First-principles data

Crystal  Space group  Method  Result
FeIr6Zn intermetallic  P4/mmm, No. 123  DFT-r2SCAN  shortest Fe–Ir bond length 2.68 Å; closest Ir–Ir contact distance 2.68 Å; shortest Ir–Zn bond length 2.70 Å
LaYAs  I4/mmm  r2SCAN+rVV10  spontaneous magnetization 0.073 T; Fermi-level spin polarization -2 %
TlPd(SO4)2  P-1, No. 2  DFT-r2SCAN  shortest S–O bond length 1.46 Å; shortest Pd–O bond length 2.02 Å; shortest Tl–O bond length 2.95 Å
Y6InAl intermetallic  P4/mmm, No. 123  DFT-r2SCAN  total magnetic moment per atom 0.40 μ_B/atom
Cs2PdPo2  Immm, No. 71  r2SCAN shifted to the HSE06 gap + SOC  calculated absorption edge offset above Eg 1.15 eV; lowest photon energy with direct absorption coefficient α_dir ≥ 10 μm⁻¹ 1.54 eV; ideal solar conversion efficiency of a 0.5 micron thick PV cell without phonon-assisted absorption 2.3 %
Y3RhPd2In3 intermetallic  P-62m, No. 189  DFT-r2SCAN  shear modulus G 25.6 GPa; tensile modulus 70.6 GPa; ν 0.38; crystallographic density Dx 7.91 g cm⁻³; B 96.7 GPa; Ranganathan–Ostoja-Starzewski anisotropy index 0.95
Sc8CO4N3  R-3m  DFT-r2SCAN  real part of the dielectric constant at a wavelength of 633 nm -1.3; Im(ε) at 633 nm 1.2
La6NiTe5 (lanthanum nickel telluride)  C2/m, No. 12  r2SCAN+rVV10  shortest La–Ni bond length 2.91 Å; shortest La–Te bond length 3.21 Å